Computed values

When the reaction Ru(cod)(CO)* → Ru(cod)* + CO* on Ru(0001) (cod: 1,5-cyclooctadiene) is calculated with harmonic transition-state theory on rev-vdW-DF2 (remark: this method missed its lab check on barriers; an earlier saddle may be higher), the log10(kf/s⁻¹) at 200 °C is 10.3, the log10(kf/s⁻¹) at 300 °C is 10.7, the log10(kf/s⁻¹) at 400 °C is 11.0 and the log₁₀(k_−1/s⁻¹), reverse step, per site with θ = 1 for each reacting adsorbate, T = 300 °C is 10.8.
We ran harmonic transition-state theory on optB88-vdW//rev-vdW-DF2 on the elementary step BH3* + Cl* → BH2* + HCl* on Ir(111) (remark: the same calculation in rev-vdW-DF2 missed its lab check on barriers; only an estimate, as no saddle converged) and found that its log₁₀(k1/s⁻¹), forward step, per site with θ = 1 for each adsorbed reactant, T = 200 °C is 2.8, its log₁₀(k1/s⁻¹), forward step, per site with θ = 1 for each adsorbed reactant, T = 300 °C is 4.7, its log₁₀(k1/s⁻¹), forward step, per site with θ = 1 for each adsorbed reactant, T = 400 °C is 6.1 and its log₁₀(k_−1/s⁻¹), reverse step, per site with θ = 1 for each reacting adsorbate, T = 300 °C is 12.3.
When C6* (chain) → CCCCC* + C* on Mo(321) (chain-C6: a chain of bare carbon atoms) is calculated with harmonic transition-state theory on r²SCAN+rVV10//rev-vdW-DF2 (remark: the same calculation in rev-vdW-DF2 missed its lab check on barriers), the log10(kf/s⁻¹) at 200 °C is 0.4, the log10(kf/s⁻¹) at 300 °C is 2.5, the log10(kf/s⁻¹) at 400 °C is 4.1 and the log₁₀(k_−1/s⁻¹), reverse step, per site with θ = 1 for each reacting adsorbate, T = 300 °C is -0.4.
We ran harmonic transition-state theory on optB88-vdW//rev-vdW-DF2 on *CH3C(CH)CH3 → *CH3C(C)CH3 + *H over Rh(111) (remark: the same calculation in rev-vdW-DF2 missed its lab check on barriers) and found that its log10(kf/s⁻¹) at 200 °C is 12.3, its log10(kf/s⁻¹) at 300 °C is 12.4, its log10(kf/s⁻¹) at 400 °C is 12.6 and its log₁₀(k_−1/s⁻¹), reverse step, per site with θ = 1 for each reacting adsorbate, T = 300 °C is 7.5.
We ran harmonic transition-state theory on rev-vdW-DF2 on the surface step Si3H8* + Cl* → SiH3SiH2SiH2* + HCl* on the Ni/Si-terminated (111) face of NiSi (remark: this method missed its lab check on barriers) and found that its log₁₀(k1/s⁻¹), forward step, per site with θ = 1 for each adsorbed reactant, T = 200 °C is -0.5, its log₁₀(k1/s⁻¹), forward step, per site with θ = 1 for each adsorbed reactant, T = 300 °C is 1.6, its log₁₀(k1/s⁻¹), forward step, per site with θ = 1 for each adsorbed reactant, T = 400 °C is 3.1 and its log₁₀(k_−1/s⁻¹), reverse step, per site with θ = 1 for each reacting adsorbate, T = 300 °C is 7.5.
When the reaction star-C4* → CCC* + C* on Si-terminated IrSi(011) (axes b < a < c) (star-C4: three bare carbon atoms around a fourth) is calculated with harmonic transition-state theory on rev-vdW-DF2 (remark: this method missed its lab check on barriers), the log10(kf/s⁻¹) at 200 °C is -0.2, the log10(kf/s⁻¹) at 300 °C is 2.3, the log10(kf/s⁻¹) at 400 °C is 4.0 and the log₁₀(k_−1/s⁻¹), reverse step, per site with θ = 1 for each reacting adsorbate, T = 300 °C is 5.3.
We ran harmonic transition-state theory on RPBE//rev-vdW-DF2 on the TiF* → Ti* + F* step on the mixed N–Ti-terminated TiN(100) slab and found that its log10(kf/s⁻¹) at 200 °C is -2.9, its log10(kf/s⁻¹) at 300 °C is -0.2, its log10(kf/s⁻¹) at 400 °C is 1.6 and its log₁₀(k_−1/s⁻¹), reverse step, per site with θ = 1 for each reacting adsorbate, T = 300 °C is 11.1.
We ran harmonic transition-state theory on optB88-vdW//rev-vdW-DF2 on the reaction Co(iPr-dad)2* → Co(CH3CH(CH3)NCHCHNC(CH3)CH3)(iPr-dad)* + H* on Al/Co-terminated CoAl(110) (iPr-dad: 1,4-diisopropyl-1,4-diazabutadiene) (remark: the same calculation in rev-vdW-DF2 missed its lab check on barriers; the program warned about an electronic state) and found that its log10(kf/s⁻¹) at 200 °C is 11.7, its log10(kf/s⁻¹) at 300 °C is 12.0, its log10(kf/s⁻¹) at 400 °C is 12.2, its log₁₀(k_−1/s⁻¹), reverse step, per site with θ = 1 for each reacting adsorbate, T = 300 °C is -7.9 and its log10 of the reactive uptake coefficient per gas-surface collision at T = 300 °C is 0.0.
We ran harmonic transition-state theory on RPBE//rev-vdW-DF2 on OH* + * → H* + O* on Al/Ni-terminated NiAl(110), with * a surface site and found that its log10(kf/s⁻¹) at 200 °C is 4.2, its log10(kf/s⁻¹) at 300 °C is 5.6, its log10(kf/s⁻¹) at 400 °C is 6.7 and its log₁₀(k_−1/s⁻¹), reverse step, per site with θ = 1 for each reacting adsorbate, T = 300 °C is 3.1.
We ran harmonic transition-state theory on optB88-vdW//rev-vdW-DF2 on the reaction Ti(N(CH3)2)2(Cp)* → Ti(N(CH3)2)(Cp)* + N(CH3)2* on Si-terminated C49-TiSi2(021) (axes a < c < b) (remark: the same calculation in rev-vdW-DF2 missed its lab check on barriers; the saddle has no imaginary mode on a rigid slab) and found that its log10(kf/s⁻¹) at 200 °C is 11.3, its log10(kf/s⁻¹) at 300 °C is 11.5, its log10(kf/s⁻¹) at 400 °C is 11.7 and its log₁₀(k_−1/s⁻¹), reverse step, per site with θ = 1 for each reacting adsorbate, T = 300 °C is 4.3.
When the reaction Co(Me-amd)2* → Co(CH3NC(CH2)NCH3)(Me-amd)* + H* on Si-terminated CoSi2(111) (Me-amd: N,N'-dimethylacetamidinate) is calculated with harmonic transition-state theory on rev-vdW-DF2 (remark: this method missed its lab check on barriers), the log10(kf/s⁻¹) at 200 °C is 6.9, the log10(kf/s⁻¹) at 300 °C is 7.9, the log10(kf/s⁻¹) at 400 °C is 8.5, the log₁₀(k_−1/s⁻¹), reverse step, per site with θ = 1 for each reacting adsorbate, T = 300 °C is 5.9 and the log10 of the reactive uptake coefficient per gas-surface collision at T = 300 °C is 0.0.
We ran harmonic transition-state theory on RPBE//rev-vdW-DF2 on the reaction chain-C6* → 2 CCC* on Si-terminated PtSi(011) (axes b < a < c) (chain-C6: a chain of bare carbon atoms) and found that its log10(kf/s⁻¹) at 200 °C is -15.2, its log10(kf/s⁻¹) at 300 °C is -10.5 and its log10(kf/s⁻¹) at 400 °C is -7.2.